Simulation summary

## Rb9Ca5GaBr10F10 in I4
r2SCAN+rVV10 results
shear modulus: 17 GPa
elastic modulus (E): 43 GPa

## In2MgSe4 in I-4
hybrid DFT (HSE06) results
computed VBM–CBM gap: 2.33 eV

## SnCoFe2 in Cmcm
DFT (r2SCAN) results
remark: 61% if the elements aren't told apart
area fraction of the dominant facet family in the Wulff shape: 41 %

## La4As3H3 in I-43d
r2SCAN+rVV10 results
ΔEf: -1.23 eV per atom